- NdPuZn2Sb2O2 [P4mm]: r2SCAN shifted to the HSE06 gap (remark: 4f levels left out) calculated absorption onset relative to the band gap 0.03 eV, threshold energy for direct absorption of 10 per micrometer 2.42 eV, direct absorption coefficient at 589 nm 6.8 per μm, ideal PCE at 0.5 μm absorber thickness (direct transitions only) 23.6 %
- triclinic Br3 N1 W1 [P-1]: r2SCAN+rVV10 shifted to the HSE06 gap calculated absorption onset relative to the band gap 0.06 eV, threshold energy for direct absorption of 10 per micrometer 2.40 eV, direct absorption coefficient at 589 nm 0.00 per μm, ideal PCE at 0.5 μm absorber thickness (direct transitions only) 17.2 %
- triclinic C5H5NICl [P-1]: r2SCAN+rVV10 shifted to the HSE06 gap calculated absorption onset relative to the band gap 0.08 eV, threshold energy for direct absorption of 10 per micrometer 3.97 eV, direct absorption coefficient at 589 nm 0.00 per μm, ideal PCE at 0.5 μm absorber thickness (direct transitions only) 11.4 %
- LiCoUS3 [P21/m]: r2SCAN shifted to the HSE06 gap calculated absorption onset relative to the band gap 0.07 eV, threshold energy for direct absorption of 10 per micrometer 1.47 eV, direct absorption coefficient at 589 nm 26 per μm, ideal PCE at 0.5 μm absorber thickness (direct transitions only) 27.8 %
- rhombohedral Nd1 Te2 Tl1 [R-3m]: r2SCAN+rVV10 shifted to the HSE06 gap (remark: 4f levels left out) calculated absorption onset relative to the band gap 1.27 eV, threshold energy for direct absorption of 10 per micrometer 2.77 eV, direct absorption coefficient at 589 nm 0.083 per μm, ideal PCE at 0.5 μm absorber thickness (direct transitions only) 6.0 %
- orthorhombic Mn2 O8 Pb1 Sn1 [Cmmm]: r2SCAN+U shifted to the HSE06 gap calculated absorption onset relative to the band gap 0.72 eV, threshold energy for direct absorption of 10 per micrometer 3.10 eV, direct absorption coefficient at 589 nm 0.089 per μm, ideal PCE at 0.5 μm absorber thickness (direct transitions only) 9.9 %
- hexagonal Ca1 P2 Sr1 [P-62m]: r2SCAN+rVV10 shifted to the HSE06 gap calculated absorption onset relative to the band gap 0.78 eV, threshold energy for direct absorption of 10 per micrometer 2.40 eV, direct absorption coefficient at 589 nm 2.4 per μm, ideal PCE at 0.5 μm absorber thickness (direct transitions only) 12.3 %
- monoclinic Cl8 Pa2 S1 [C2/m]: r2SCAN+rVV10 shifted to the HSE06 gap calculated absorption onset relative to the band gap 0.01 eV, threshold energy for direct absorption of 10 per micrometer 2.71 eV, direct absorption coefficient at 589 nm 0.00 per μm, ideal PCE at 0.5 μm absorber thickness (direct transitions only) 9.3 %
- monoclinic Fe1 Se2 V1 [P21/c]: r2SCAN+rVV10 shifted to the HSE06 gap calculated absorption onset relative to the band gap 0.00 eV, threshold energy for direct absorption of 10 per micrometer 1.50 eV, direct absorption coefficient at 589 nm 34 per μm, ideal PCE at 0.5 μm absorber thickness (direct transitions only) 31.1 %
- Ba5Ga4Te4S7 [Imm2]: r2SCAN+rVV10 shifted to the HSE06 gap calculated absorption onset relative to the band gap 0.36 eV, threshold energy for direct absorption of 10 per micrometer 3.26 eV, direct absorption coefficient at 589 nm 0.21 per μm, ideal PCE at 0.5 μm absorber thickness (direct transitions only) 15.4 %
- monoclinic Ba5 Bi2 O2 [C2/m]: r2SCAN shifted to the HSE06 gap + SOC calculated absorption onset relative to the band gap 0.07 eV, threshold energy for direct absorption of 10 per micrometer 1.66 eV, direct absorption coefficient at 589 nm 26 per μm, ideal PCE at 0.5 μm absorber thickness (direct transitions only) 31.0 %
- tetragonal Ba1 Rb2 S7 U2 [I4/mmm]: r2SCAN+rVV10 shifted to the HSE06 gap calculated absorption onset relative to the band gap 0.23 eV, threshold energy for direct absorption of 10 per micrometer 2.43 eV, direct absorption coefficient at 589 nm 0.61 per μm, ideal PCE at 0.5 μm absorber thickness (direct transitions only) 17.7 %